GGA-PBEsol predicts that Sn7Ge6PbSi2 (#6) has a density of states within about 0.4 eV of the Fermi level of 0.119 states/eV per atom and an energy of mixing from Sn7Ge6Si3 and Sn7Ge6Pb3 in the Pm structure of 16.10 meV/atom.